compound	symmetry	case	functional	remark	ΔE_f [eV]
monoclinic TiNbO₄	Cm	neutral V(O) (site 7 of 9), 36-atom cell, from the pure elements	PBEsol	-	5.84
cubic K₂NiPbN₆O₁₂	Fm-3	neutral V(N), 44-atom cell, from the pure elements	HSE06	doubtful: it includes the strain energy of another functional's geometry	1.15
tetragonal NaBa₄CuC₂O₁₀	I-42m	neutral V(O) (site 1 of 3), 36-atom cell, from the pure elements	r2SCAN	-	4.95
monoclinic CaSb₃	C2/m	neutral V(Sb) (5-fold site), 32-atom cell, Sb-rich	optB88-vdW	doubtful: it includes the strain energy of another functional's geometry	0.56
rhombohedral La₈SnBi₃Te₄	R-3m	neutral V(Te) (site 2 of 2), 32-atom cell, from the pure elements	r2SCAN	-	4.66
tetragonal TiNi₅Cu₂	I4/mmm	neutral V(Cu), 32-atom cell, from the pure elements	HSE06	doubtful: it includes the strain energy of another functional's geometry	1.45
SrRuZnP	P4/nmm	neutral Ru vacancy, 32-atom cell, from the pure elements	r2SCAN	-	2.01
monoclinic Sn₄Ge₂S₃Te₃	Pm	neutral Sᵢ, 24-atom cell, from the pure elements	r2SCAN+SOC	doubtful: it includes the strain energy of another functional's geometry	0.62
orthorhombic Ga₄Al₄P₅As₃	Pmm2	neutral Asᵢ, 32-atom cell, from the pure elements	LDA	doubtful: it includes the strain energy of another functional's geometry	2.95
Ta3W2Mo4	P-3m1	neutral Mo vacancy (next to 4 Ta and 4 W), 36-atom cell, from the pure elements	r2SCAN	-	3.84
trigonal Sr₆SiSn₂	P31m	neutral V(Sn), 27-atom cell, from the pure elements	mBEEF	doubtful: it includes the strain energy of another functional's geometry	2.64
Mg2Zn3S4Te	Cm	neutral Mg vacancy (3-fold site), 30-atom cell, from the pure elements	MACE-MPA-0+D3(BJ) (machine-learned potential)	-	3.94
Ga2AlSb3	Pmm2	neutral Al-on-Ga antisite (site 2 of 3), 24-atom cell, from the pure elements	PBEsol	-	0.01
rhombohedral Li₄RuH₆	R-3c	neutral V(Ru), 44-atom cell, from the pure elements	AM05	-	5.94
orthorhombic Pd₅CuSn₂	Pbam	neutral Sn(Pd) (site 2 of 3), 32-atom cell, from the pure elements	PET-OMAD-S (machine-learned potential)	-	1.06
rhombohedral Pb₇S₅Se₂	R-3m	neutral V(Se), 42-atom cell, from the pure elements	PBEsol	-	2.12
TaVRh6	P4/mmm	neutral V-on-Ta antisite, 32-atom cell, from the pure elements	PBEsol	-	0.90
orthorhombic In₂GaP₃	Pmm2	neutral V(Ga), 24-atom cell, from the pure elements	SCAN+rVV10	doubtful: it includes the strain energy of another functional's geometry	4.57
orthorhombic HfNbN₂	Pbcm	neutral V(N) (next to 4 Hf and 2 Nb), 32-atom cell, from the pure elements	r2SCAN+SOC	doubtful: it includes the strain energy of another functional's geometry	3.35
Y3Ir2Ga9	C2/m	neutral Ir vacancy, 28-atom cell, from the pure elements	PBEsol	-	1.22
tetragonal SrIr₂GaSn	P4/nmm	neutral V(Ir) (4-fold site), 30-atom cell, from the pure elements	MACE-MPA-0 (machine-learned potential)	-	0.50
orthorhombic Hf₆Zr₂CN₇	Pmmm	neutral V(Zr) (next to 2 C and 4 N), 32-atom cell, from the pure elements	PET-OMAD-S (machine-learned potential)	-	4.06
monoclinic SrTiF₅	C2/c	neutral Fᵢ, 28-atom cell, from the pure elements	SevenNet-l3i5 (machine-learned potential)	-	-3.82
tetragonal Sr₂MgAg₄Ga₃	P-4m2	neutral Mg(Ga) (5-fold site), 30-atom cell, from the pure elements	HSE06	doubtful: it includes the strain energy of another functional's geometry	0.47
monoclinic Pt₂Se₃	C2/m	neutral Seᵢ, 30-atom cell, Se-rich	HSE06+D3(BJ)	doubtful: it includes the strain energy of another functional's geometry	1.43
tetragonal HfNi₂Si₂	P4/nmm	neutral V(Ni) (5-fold site), 40-atom cell, from the pure elements	HSE06	doubtful: it includes the strain energy of another functional's geometry	2.17
LaPtGe2	P21/m	neutral Pt vacancy, 32-atom cell, from the pure elements	SCAN+rVV10	doubtful: it includes the strain energy of another functional's geometry	3.15
monoclinic AlAsSe₃	C2/m	neutral V(Al), 30-atom cell, from the pure elements	rVV10	-	2.85
Sr2NiCuP2	P-6m2	neutral P vacancy (next to 3 Cu), 24-atom cell, from the pure elements	vdW-DF-cx	doubtful: it includes the strain energy of another functional's geometry	3.55
cubic LiLuPdGe	F-43m	neutral Li(Ge), 32-atom cell, from the pure elements	MACE-MPA-0+D3(BJ) (machine-learned potential)	-	2.43
BaPbCl4	P4/mmm	neutral Cl vacancy, 24-atom cell, from the pure elements	PET-OMat-S (machine-learned potential)	-	3.26
trigonal GeSi₃C₃Sn	P3m1	neutral Hᵢ, 48-atom cell, from the pure elements	r2SCAN	doubtful: the cells may differ in a second way, such as a distortion that only some of them made, so their differences needn't come from the stated change	0.57